Task: estimate the HSE06-D3(BJ)//r²SCAN+rVV10 result for the reaction MoF6 → MoF5* + F* (opening one of the surface's Si-N bonds) on β-Si3N4(0001) with 6.0 OH and 6.0 NH per nm² (1.50 nm² cell) (remark: not checked against measurements; other bonds change too; the slab has a lower form).
Answer: reaction energy (from the separated reactants to the adsorbed products) 1.01 eV

Q: What does RPBE//rev-vdW-DF2 give for the surface reaction CH3(a) → CH2(a) + H(a) on the Si termination of hexagonal MoSi2(10-11) (remark: not checked against measurements)?
A: The reaction energy (each species adsorbed separately) is 0.07 eV.

Task: estimate the HSE06-D3(BJ)//r²SCAN+rVV10 with a CCSD(T) cluster correction result for the etch step (*O)3Si(CH3) + HF(g) + NH3(g) → (*O)2SiF(CH3) + *OH + NH3(g) (HF breaking the Si-O back bond, with NH3 as the proton's relay) on amorphous SiO2 functionalized with Si-CH3 at 4.1 groups per nm² (initial d(Si-O) = 1.61, 1.64, 1.66 Å and d(Si-C) = 1.84 Å at the reacting Si, 1.66 Å bond broken, cell area 1.45 nm²) (remark: not checked against measurements; may include the release of crowding strain; one patch of a glass that a learned potential made; one site of one small amorphous model).
Answer: reaction energy (from the separated reactants to the separated products) -1.54 eV and reaction energy (from the separated reactants to the adsorbed products, before desorption) -2.22 eV

Task: estimate the r²SCAN+rVV10//rev-vdW-DF2 result for cleavage of HCO* into CO* and H* on Rh(111) with 6.0 CO per nm² preadsorbed (simulation cell of 1.01 nm² in the surface plane) (remark: not checked against measurements; the slab's lower magnetic state isn't used).
Answer: reaction energy (each species adsorbed separately) -0.93 eV

Task: estimate the rev-vdW-DF2 result for dissociation of adsorbed CHCHCC into adsorbed CCHCC and an adsorbed H atom on Si-terminated PtSi(011) (axes b < a < c) (remark: not checked against measurements).
Answer: reaction energy (each species adsorbed separately) 0.73 eV

Q: What does HSE06-D3(BJ)//r²SCAN+rVV10 give for the etch step (*Si)2SiF2 + F(g) → (*Si)SiF3 + *Si• (F• breaking the Si-Si back bond; once the site has reacted with 1 HF) on Si(100)-(2×1):H with one H on each dimer atom (lateral cell area of 1.18 nm²) (remark: not checked against measurements; the path was followed in a higher electronic state)?
A: The reaction energy (from the separated reactants to the product) is -3.80 eV.

Q: What does PBE0-D3(BJ) on r²SCAN+rVV10 geometries give for the reaction Si-H + H2 → Si-H + H2 of one molecule with one Si-H bond in hydrogenated amorphous silicon-carbon alloy (a-SiC:H) with 42 at.% H (model composition Si40C44H60) (for one representative 1.48 Å bond, attacked Si with Si–H 1.48 Å and Si–C 1.84, 1.88 and 1.95 Å, leaving H bonded to 1 Si) (remark: the same calculation in r2SCAN+rVV10 missed its lab check on reaction energies; the glass is a bond-switching model; an exchange, so it measures only a rearrangement of the glass)?
A: The reaction energy (from the free gas and the empty glass, with the by-product removed to the gas, negative if favourable) is 0.00 eV.

Q: What does rev-vdW-DF2 give for the elementary step AlH(CH3)2* + * → Al(CH3)2* + H* on Al3Ti(110) with Al termination (remark: this method puts whole depositions too far uphill)?
A: The reaction energy (each species adsorbed separately) is 0.01 eV.

Task: estimate the rev-vdW-DF2//r²SCAN+rVV10 result for the etch step *RuO3 + *F → RuO3F(g) (the Ru is an adatom, and takes F from the terrace) on Ru(0001) at a terrace loading of 4.0 F/nm² (lateral cell area of 1.01 nm²) (remark: not checked against measurements).
Answer: reaction energy (to the adsorbed product in its lowest form found) 0.44 eV

Q: What does r²SCAN+rVV10//rev-vdW-DF2 give for the reaction cyclo[C(CH2CH3)(SiH2)CHCHCHCH]* → cyclo[C(CH2CH3)(SiH)CHCHCHCH]* + H* on Ni/Si-terminated NiSi(010) (axes b < a < c) (remark: not checked against measurements)?
A: The reaction energy (each species adsorbed separately) is -0.33 eV.

Task: estimate the rev-vdW-DF2//r²SCAN+rVV10 result for the etch step *IrF + *F → IrF2(g) (the Ir is an adatom, and takes F from the terrace) on Ir(111) at a terrace loading of 1.0 F/nm² (lateral cell area of 1.02 nm²) (remark: not checked against measurements; its electronic state is in doubt; the open-shell product is less sure).
Answer: reaction energy (to the separated products) 4.36 eV and desorption energy of the gaseous product 4.03 eV

Task: estimate the r²SCAN+rVV10//rev-vdW-DF2 result for the surface reaction NH3* + O* → NH2* + OH* on the Al-terminated (001) surface of θ-CuAl2 (remark: not checked against measurements).
Answer: reaction energy (each species adsorbed separately) -0.01 eV